Fe3AlH (Pm-3m), -2.4% uniaxial strain along [110], other dimensions held | MACE-MPA-0 (machine-learned potential) | total energy per atom referenced to zero strain: 6.187 meV atom⁻¹ | axial stress under uniaxial loading (tensile positive): -8.785 GPa
PbSnOCl2 (Pmmn, orthorhombic) | SevenNet-0 (machine-learned potential) | cell volume per atom: 25.8 Å^3/atom
Ho2Mn2In (C2/c, monoclinic) | DFT-PBE | cell volume per atom: 21.1 Å^3/atom
PdNi3Ge2Si2 (Pm, monoclinic) | PET-OMat-S (machine-learned potential) | cell volume per atom: 13.7 Å^3/atom
CoS (P63/mmc), at 2 GPa | DFT-PBEsol | unit cell dimension a: 3.294 Å | c: 5.013 Å | D_calc: 6.417 g/cm^3 | ⟨dNN⟩: 2.277 Å; vs lab value: CoS (NiAs type, P63/mmc) at ambient pressure: a = 3.38, c = 5.16 Å; CoS (P63/mmc) at ambient pressure: density 5.45 g/cm³ (sulfur-rich CoS1+x, x = 0.04-0.13)
strontium sulfide (Fm-3m, cubic), constrained to the SrSe lattice | HSE06@PBE | computed electronic band gap: 3.67 eV; vs lab value: unstrained SrS (face-centred cubic, Fm-3m): band gap 4.3 eV
NbMoN2 (P-3m1, trigonal), +1% equibiaxial strain in (11-20) | DFT-PBEsol | DOS within ~0.2 eV of EF: 0.405 states/eV per atom | total energy per atom referenced to zero strain: 4.547 meV atom⁻¹ | average in-plane stress (tensile positive): 7.122 GPa
ordered Sn0.2Si0.8C (Imm2, orthorhombic) | DFT-PBE | effective mass of electrons: 0.30 mₑ
Y2Bi2Se3Te3 (Cm), -4.5% biaxial strain in the (100) plane | r2SCAN+D3(BJ) | unit cell dimension a: 20.95 Å | lattice constant b: 4.050 Å | c: 7.007 Å | D_calc: 6.832 g/cm^3 | ⟨dNN⟩: 2.886 Å | minimum distance from Te to its nearest neighbors: 2.942 Å
arsenic trisulfide, 2D form, +1% in-plane uniaxial strain perpendicular to the shortest lattice vector | PET-MAD-S 1.6 (machine-learned potential) (remark: doubtful: it relaxed to a cell whose proportions differ from the given one's by over 8%; without LO-TO splitting) | highest-frequency Γ mode without LO–TO splitting: 390 cm-1
silicon | DFT-PBE | unit cell dimension a: 5.468 Å | D_calc: 2.282 g/cm^3 | ⟨dNN⟩: 2.368 Å | shortest distance between silicon and a neighbouring atom: 2.368 Å; vs lab value: a = 5.431 Å (diamond cubic, 300 K), density 2.33 g/cm³ (bulk)
GaAlNP (P3m1, trigonal), +1.6% biaxial strain parallel to (0001), zero out-of-plane strain | DFT-PBE | minimum optical phonon frequency ω_min at the Γ point (imaginary modes negative): 77.53 cm-1